Within r2SCAN meta-GGA, ScZn11Al (space group C2/m) is found to have an abs. cross section per particle volume (small sphere in water, 400–700 nm) of 7.2 μm²/μm³ and an abs. cross section per particle volume (small sphere in water, 700–1350 nm) of 3.3 μm²/μm³.

Ca4RhAg2 (space group R-3m) was studied in r2SCAN meta-GGA, where its abs. cross section per particle volume (small sphere in water, 400–700 nm) equals 46 μm²/μm³ and its abs. cross section per particle volume (small sphere in water, 700–1350 nm) equals 6.3 μm²/μm³.

Within r2SCAN meta-GGA, V6MnGe (space group Pm-3) is found to have an abs. cross section per particle volume (small sphere in water, 400–700 nm) of 11 μm²/μm³ and an abs. cross section per particle volume (small sphere in water, 700–1350 nm) of 2.8 μm²/μm³.

Within r2SCAN meta-GGA, Sc2Cu3Zn (space group P63/mmc) is found to have an abs. cross section per particle volume (small sphere in water, 400–700 nm) of 24 μm²/μm³ and an abs. cross section per particle volume (small sphere in water, 700–1350 nm) of 5.1 μm²/μm³.

Within r2SCAN meta-GGA, LaY4Rh5 (space group P4/mmm) is found to have an abs. cross section per particle volume (small sphere in water, 400–700 nm) of 21 μm²/μm³ and an abs. cross section per particle volume (small sphere in water, 700–1350 nm) of 6.2 μm²/μm³.

Within r2SCAN meta-GGA, UIrPt4 (space group F-43m) is found to have an abs. cross section per particle volume (small sphere in water, 400–700 nm) of 12 μm²/μm³ and an abs. cross section per particle volume (small sphere in water, 700–1350 nm) of 3.0 μm²/μm³.

Within r2SCAN meta-GGA, Mg3Ru3Ga2B (space group P-62m) is found to have an abs. cross section per particle volume (small sphere in water, 400–700 nm) of 12 μm²/μm³ and an abs. cross section per particle volume (small sphere in water, 700–1350 nm) of 4.6 μm²/μm³.

IrPd4In5 (space group P4/mmm) was studied in r2SCAN meta-GGA, where its abs. cross section per particle volume (small sphere in water, 400–700 nm) equals 25 μm²/μm³ and its abs. cross section per particle volume (small sphere in water, 700–1350 nm) equals 6.3 μm²/μm³.

Bi-V was studied in r²SCAN+rVV10, where its abs. cross section per particle volume (small sphere in water, 400–700 nm) equals 9.2 μm²/μm³ and its abs. cross section per particle volume (small sphere in water, 700–1350 nm) equals 1.6 μm²/μm³.

Sc5Ni2Pd (space group I4/mcm) was studied in r2SCAN meta-GGA, where its abs. cross section per particle volume (small sphere in water, 400–700 nm) equals 19 μm²/μm³ and its abs. cross section per particle volume (small sphere in water, 700–1350 nm) equals 5.4 μm²/μm³.

Within r2SCAN meta-GGA, YNiGa2Al4 (space group P4/mmm) is found to have an abs. cross section per particle volume (small sphere in water, 400–700 nm) of 11 μm²/μm³ and an abs. cross section per particle volume (small sphere in water, 700–1350 nm) of 5.2 μm²/μm³.

La2Cu7Zn2Al (space group P2/m) was studied in r2SCAN meta-GGA, where its abs. cross section per particle volume (small sphere in water, 400–700 nm) equals 25 μm²/μm³ and its abs. cross section per particle volume (small sphere in water, 700–1350 nm) equals 3.4 μm²/μm³.